DFT results

r²SCAN+rVV10 predicts that a slab model of the monoclinic ZrO2 (010) surface (P21/c, free-standing, 6 cation layers) (HF uptake: 2 per 27 Å² per face) (remark: not checked against measurements) has a mean nearest-neighbor cation–anion distance in cation layer 1 from the surface (two-face average) of 2.119 Å, a mean nearest-neighbor cation–anion distance in cation layer 2 from the surface (two-face average) of 2.145 Å and a mean nearest-neighbor cation–anion distance in cation layer 3 from the surface (two-face average) of 2.142 Å.